{"formula": "ZrPt7", "sg": "#139", "xc": "MACE-MPA-0 (machine-learned potential)", "GH [GPa]": 76.20, "Hill Young's modulus EH [GPa]": 205.8, "elastic constant C11 [GPa]": 305.6, "elastic constant C12 [GPa]": 201.2, "elastic constant C13 [GPa]": 187.9, "elastic constant C33 [GPa]": 301.4}
{"formula": "PtNi9", "sg": "#187", "case": "spin polarization neglected", "xc": "GGA-PBEsol", "ΔE relative to the ferromagnetic (FM) start [meV per Ni atom]": 61.08}
{"formula": "TaV2Si6", "sg": "#21", "case": "+3% equibiaxial strain in (001), other strain components zero", "xc": "r2SCAN+rVV10", "DOS within ~0.2 eV of EF [states/eV per atom]": 0.425}
{"formula": "La2NiCd4Ge2", "sg": "#139", "xc": "MACE-MPA-0 (machine-learned potential)", "V/N [Å^3/atom]": 24}